Calculated properties

Q: What does PBE+D3(BJ) give for a Te_Se^× center in Zn3SeTe2 (Cmc21, no. 36) (supercell size: 24 atoms, reference: pure elements) (remark: doubtful: it includes the strain energy of another functional's geometry)?
A: The defect formation enthalpy ΔHf is 0.45 eV.

Q: What does WC give for a neutral Ba vacancy in Ba2MgReO6 (Fm-3m) (30-atom cell, from the pure elements) (remark: doubtful: it includes the strain energy of another functional's geometry)?
A: The defect formation enthalpy ΔHf is 5.33 eV.

Task: estimate the vdW-DF-cx result for a Li_i^× center in MgI2O6 (P3, no. 143) (supercell size: 27 atoms, reference: pure elements) (remark: doubtful: it includes the strain energy of another functional's geometry).
Answer: defect formation enthalpy ΔHf -2.39 eV

Task: estimate the PBE+D3(BJ) result for a V_Si^× center (site 8 of 8) in GeSi8C3 (P3m1, no. 156) (supercell size: 36 atoms, reference: pure elements) (remark: doubtful: it includes the strain energy of another functional's geometry).
Answer: defect formation enthalpy ΔHf -0.22 eV

Q: What does SevenNet-l3i5 (machine-learned potential) give for a neutral S interstitial in KCrP2S7 (C2) (33-atom cell, from the pure elements)?
A: The defect formation enthalpy ΔHf is 0.63 eV.

Task: estimate the r2SCAN+D3(BJ)-ATM+SOC result for a neutral Si-on-C antisite in Si2CGe (P-4m2) (32-atom cell, from the pure elements) (remark: doubtful: it includes the strain energy of another functional's geometry).
Answer: defect formation enthalpy ΔHf -0.45 eV

Q: What does PET-OMat-S (machine-learned potential) give for a H_i^× center in wurtzite zinc(II) oxide (P63mc, no. 186) (zinc-rich, 36 atoms/cell)?
A: The defect formation enthalpy ΔHf is 1.05 eV.

Task: estimate the revPBE+D3 result for an O_i^× center in Al3InSb4 (P-43m, no. 215) (supercell size: 32 atoms, reference: pure elements) (remark: doubtful: it includes the strain energy of another functional's geometry).
Answer: defect formation enthalpy ΔHf -1.52 eV

Q: What does PET-MAD-S 1.6 (machine-learned potential) give for a V_S^× center (next to 3 Ta) in TaMoS4 (P-6m2, no. 187) (supercell size: 24 atoms, reference: pure elements) (remark: doubtful: it includes the strain energy of another functional's geometry)?
A: The defect formation enthalpy ΔHf is 3.28 eV.

Task: estimate the MACE-MPA-0 (machine-learned potential) result for a V_Hf^× center (site 3 of 3) in HfTiN2 (C2, no. 5) (supercell size: 36 atoms, reference: pure elements).
Answer: defect formation enthalpy ΔHf 2.73 eV

Q: What does DFT-PBEsol give for a Mo_Al^× center (next to 9 Al and 3 Nb) in NbMoAl10 (R-3, no. 148) (supercell size: 48 atoms, reference: pure elements) (remark: doubtful: it includes the strain energy of another functional's geometry)?
A: The defect formation enthalpy ΔHf is 0.35 eV.

Q: What does MACE-MPA-0 (machine-learned potential) give for a V_Na^× center in Na2AuAs (Cmcm, no. 63) (supercell size: 32 atoms, reference: pure elements)?
A: The defect formation enthalpy ΔHf is 1.09 eV.

Q: What does PBEsol+D3 give for a neutral As vacancy in Al4PAsSb2 (R3m) (32-atom cell, from the pure elements) (remark: doubtful: it includes the strain energy of another functional's geometry)?
A: The defect formation enthalpy ΔHf is 3.84 eV.

Task: estimate the DFT-r2SCAN result for a Sb_i^× center in BaPtSb (P-6m2, no. 187) (supercell size: 24 atoms, reference: pure elements) (remark: doubtful: it includes the strain energy of another functional's geometry).
Answer: defect formation enthalpy ΔHf 2.05 eV

Task: estimate the PET-OMat-S (machine-learned potential) result for a He_i^× center in aluminium selenide (Cc, no. 9) (selenium-rich, 30 atoms/cell).
Answer: defect formation enthalpy ΔHf 0.50 eV

Q: What does DFT-PBE give for a neutral Sn vacancy (next to 6 Se) in a sheet of Sn3SSe5 (27-atom cell, from the pure elements) (remark: doubtful: it includes the strain energy of another functional's geometry)?
A: The defect formation enthalpy ΔHf is 3.72 eV.